Simulation summary

formula	symmetry	case	theory	surface energy per unit area [J m⁻²]
In3PAs2 (100) surface	Imm2	t_film = 4.3 Å	PBEsol	0.50